r2SCAN+rVV10 gives the band of the Si-O stretch of OH bonded to Si (mixed with the motion of the slab's own bonds; bend of OH bonded to Si; the higher in wavenumber of 2 such; 4 modes per cell) at the reacting site after the step Zn-O-H* + HfCl4 → Zn-O-HfCl3* + HCl (earlier: ZnMe2 binds at O-H and loses Me as CH4, then H2O replaces the grafted group's Me with OH, releasing CH4) on α-cristobalite SiO2(101) surface with 4.9 single silanol groups per nm² (cell covering 1.6 square nanometres) (remark: not checked against measurements; the product may have lower forms) an I_IR per cell (E ⊥ surface) of 140 km/mol.